Calculated properties

compound; case; method; remark; stable charge across the gap of Si0.75Ge0.25 [e]
SiO2 on Si0.75Ge0.25(110) pseudomorphic to Si; Si dangling bond (backed by three Si, a centre of the Pb family) with added OH near the interface, depth in Si0.75Ge0.25 = 1.0 Å, relative to interface 1; r2SCAN meta-GGA; "one site in one model; shallow levels aren't counted; a lower structure may be missing; its depth differs with its charge"; 0.00